LiBiO3 (space group No. 148)
functional: revPBE
lowest zone-centre optic mode frequency (negative when imaginary): 82.35 1/cm